Computed values

Within SevenNet-l3i5 (machine-learned potential), Cu2CdPbS2Se2 (space group Fmm2, no. 42) (remark: without LO-TO splitting) is found to have a highest zone-center phonon frequency of 269 cm⁻¹.